Calculations on Pd3Si4 (space group R-3m) (-2.4% biaxial strain in the (0001) plane) with PBEsol yield an electronic DOS in a window of about ±0.2 eV centered on the Fermi energy of 0.357 states/eV per atom, a ΔE vs. the undeformed cell of 13.08 meV/atom and an average in-plane normal stress (+ tensile, − compressive) of -5.385 GPa.
With r²SCAN+rVV10, we obtain for intermetallic Ti$_{5}$Fe$_{4}$Ir (space group P4/mmm) (remark: doubtful) an electronic DOS in a window of about ±0.2 eV centered on the Fermi energy of 0.554 states/eV per atom, a DOS spin polarization near E$_{F}$ of 9.83 % and a highest spin moment of any atom of 1.615 μ_B.
With TASK, we obtain for the tantalum selenide TaSe$_{2}$ (space group P4$_{2}$/mnm) an electronic DOS in a window of about ±0.2 eV centered on the Fermi energy of 0.456 states/eV per atom.
Calculations on Ti$_{2}$ReIr$_{2}$CoAl$_{2}$ (space group P$\bar{4}$m2) with LDA (VWN) yield an electronic DOS in a window of about ±0.2 eV centered on the Fermi energy of 0.310 states/eV per atom and a highest spin moment of any atom of 0.000 μ_B.
With SCAN+rVV10, we obtain for intermetallic Ni$_{2}$Cu$_{3}$ (space group Immm) ((100) plane strained biaxially by +2%) an electronic DOS in a window of about ±0.2 eV centered on the Fermi energy of 0.864 states/eV per atom, a DOS spin polarization near E$_{F}$ of -58.03 % and a highest spin moment of any atom of 0.469 μ_B.
With LDA+SOC, we obtain for intermetallic MnCo$_{7}$ (space group Fm$\bar{3}$m) (under an applied pressure of 9 GPa) an electronic DOS in a window of about ±0.2 eV centered on the Fermi energy of 1.954 states/eV per atom, a highest spin moment of any atom of 1.381 μ_B and a maximum absolute site-resolved orbital moment m$_{orb}$ of 0.059 μ_B.
With TASK, we obtain for intermetallic NaNi$_{2}$In$_{2}$ (space group C2/m) an electronic DOS in a window of about ±0.2 eV centered on the Fermi energy of 0.507 states/eV per atom.
Calculations on intermetallic YPd$_{5}$Al$_{4}$ (space group P4/mmm) (at the lattice parameters of ScPd$_{5}$Al$_{4}$) with HSE03 (remark: doubtful) yield an electronic DOS in a window of about ±0.2 eV centered on the Fermi energy of 0.321 states/eV per atom.
With BLYP, we obtain for intermetallic Fe$_{3}$Ni (space group Immm) an electronic DOS in a window of about ±0.2 eV centered on the Fermi energy of 0.981 states/eV per atom, a mean Fermi speed of 2.744 10⁵ m/s, a DOS spin polarization near E$_{F}$ of -54.66 % and a highest spin moment of any atom of 2.588 μ_B.
With LAK, we obtain for AlGeSb (space group P-3m1) an electronic DOS in a window of about ±0.2 eV centered on the Fermi energy of 0.055 states/eV per atom.
With PBEsol, we obtain for Ti2SiGe (space group Pmmm) (+3% shear strain between [001] and [100]) an electronic DOS in a window of about ±0.2 eV centered on the Fermi energy of 0.598 states/eV per atom, a mean Fermi speed of 3.666 10⁵ m/s, a ΔE vs. the undeformed cell of 2.671 meV/atom and a shear stress component of 1.929 GPa.
With HISS, we obtain for the niobium tantalum carbide Nb$_{4}$TaC$_{5}$ (space group I4/m) (at the lattice parameters of Hf$_{4}$TaC$_{5}$) an electronic DOS in a window of about ±0.2 eV centered on the Fermi energy of 0.306 states/eV per atom.
Calculations on intermetallic ScPt$_{2}$Ag (space group P4/mmm) with r²SCAN+SOC yield an electronic DOS in a window of about ±0.2 eV centered on the Fermi energy of 0.166 states/eV per atom and a mean Fermi speed of 5.339 10⁵ m/s.
With OFR2, we obtain for the strontium silver arsenide SrAg$_{6}$As$_{2}$ (space group P4/mmm) (under an applied pressure of 3 GPa) an electronic DOS in a window of about ±0.2 eV centered on the Fermi energy of 0.329 states/eV per atom.
Calculations on intermetallic Fe$_{3}$Co$_{2}$Ni (space group C2/m) (under an applied pressure of 9 GPa) with HSE06 yield an electronic DOS in a window of about ±0.2 eV centered on the Fermi energy of 0.342 states/eV per atom, a DOS spin polarization near E$_{F}$ of -45.10 % and a highest spin moment of any atom of 3.087 μ_B.
With HSE06, we obtain for intermetallic ScNi$_{2}$Pt$_{2}$Au (space group Imm2) ((001) plane strained biaxially by +2.4%) an electronic DOS in a window of about ±0.2 eV centered on the Fermi energy of 0.444 states/eV per atom and an average in-plane normal stress (+ tensile, − compressive) of 6.247 GPa.
With r2SCAN, we obtain for the copper tin telluride Cu$_{2}$SnTe$_{3}$ (space group Imm2) ((010) plane strained biaxially by +1%) an electronic DOS in a window of about ±0.2 eV centered on the Fermi energy of 0.105 states/eV per atom, a ΔE vs. the undeformed cell of 1.750 meV/atom and an average in-plane normal stress (+ tensile, − compressive) of 0.958 GPa.
With PBEsol, we obtain for intermetallic Co$_{2}$CuAl$_{4}$ (space group R$\bar{3}$m) (at the lattice parameters of Ir$_{2}$CuAl$_{4}$) an electronic DOS in a window of about ±0.2 eV centered on the Fermi energy of 0.424 states/eV per atom.
With r2SCAN, we obtain for the titanium chromium antimonide Ti$_{6}$CrSb$_{2}$ (space group Amm2) (uniaxially strained by +1% along [001]) an electronic DOS in a window of about ±0.2 eV centered on the Fermi energy of 0.985 states/eV per atom.
With AM05, we obtain for the rhodium cobalt silicide Rh$_{4}$CoSi$_{2}$ (space group R$\bar{3}$m) an electronic DOS in a window of about ±0.2 eV centered on the Fermi energy of 1.016 states/eV per atom, a DOS spin polarization near E$_{F}$ of -53.07 % and a highest spin moment of any atom of 1.727 μ_B.
With r2SCAN, we obtain for intermetallic Ru$_{5}$RhPt$_{2}$ (space group P3m1) an electronic DOS in a window of about ±0.2 eV centered on the Fermi energy of 0.980 states/eV per atom.
With r2SCAN, we obtain for intermetallic FeCoNi (space group Amm2) an electronic DOS in a window of about ±0.2 eV centered on the Fermi energy of 0.723 states/eV per atom, a DOS spin polarization near E$_{F}$ of -62.60 % and a highest spin moment of any atom of 2.905 μ_B.
Calculations on TaMoAsSb (space group Imm2) with optPBE-vdW yield an electronic DOS in a window of about ±0.2 eV centered on the Fermi energy of 0.457 states/eV per atom and a mean Fermi speed of 3.723 10⁵ m/s.
With HSE06, we obtain for the indium gallium phosphide In$_{3}$GaP$_{4}$ (space group R$\bar{3}$m) (remark: doubtful) an electronic DOS in a window of about ±0.2 eV centered on the Fermi energy of 0.367 states/eV per atom.
Calculations on intermetallic V$_{4}$TaIr$_{5}$ (space group P4/mmm) with TM yield an electronic DOS in a window of about ±0.2 eV centered on the Fermi energy of 1.049 states/eV per atom.
Calculations on the cadmium copper arsenide CdCuAs (space group I4$_{1}$md) with r2SCAN yield an electronic DOS in a window of about ±0.2 eV centered on the Fermi energy of 0.290 states/eV per atom.
Calculations on B2 IrAl (uniaxially strained by +1.5% along [001]) with PBEsol (remark: doubtful: the average over energy may be far from the value at the Fermi level itself, and can even change the other way) yield an electronic DOS in a window of about ±0.2 eV centered on the Fermi energy of 0.330 states/eV per atom.
With r2SCAN, we obtain for the gold tin antimonide AuSn$_{4}$Sb (space group R$\bar{3}$m) an electronic DOS in a window of about ±0.2 eV centered on the Fermi energy of 0.418 states/eV per atom.
Calculations on intermetallic Y$_{2}$ZrIr$_{3}$ (space group P4/mmm) with v2-sregTM yield an electronic DOS in a window of about ±0.2 eV centered on the Fermi energy of 0.479 states/eV per atom.
With PBEsol, we obtain for gamma′-Cu$_{3}$Al an electronic DOS in a window of about ±0.2 eV centered on the Fermi energy of 0.316 states/eV per atom.
Calculations on intermetallic YSc$_{2}$Pd$_{3}$ (space group P4/mmm) ((001) plane strained biaxially by -1.6%) with PBEsol yield an electronic DOS in a window of about ±0.2 eV centered on the Fermi energy of 0.669 states/eV per atom and an average in-plane normal stress (+ tensile, − compressive) of -3.242 GPa.
Calculations on Ta2TiSi2C5 (space group P3m1) (at 10 GPa) with OFR2 yield an electronic DOS in a window of about ±0.2 eV centered on the Fermi energy of 0.353 states/eV per atom.